r2SCAN on HSE06 geometries run on gallium arsenide (GaAs), tantalum interstitial, charge +2, spin 3/2, about Td symmetry, nucleus: As with 4 Ga at 2.45 to 2.46 Å, 6.34 Å from the atom with the most spin, mean of 24 alike finished: arsenic-75 quadrupolar coupling constant CQ = 6.98 MHz, atomic spin population (Voronoi partitioning) = 0.004 electrons
PBEsol on HSE06 geometries run on zinc-blende InP (space group F-43m), As on In's site, charge +1, spin 1/2, about Td symmetry, nucleus: As with 4 P at 2.45 to 2.47 Å, part of the defect, 2.45 Å from the atom with the most spin finished: arsenic-75 quadrupolar coupling constant CQ = 0.00 MHz, atomic spin population (Voronoi partitioning) = 0.084 electrons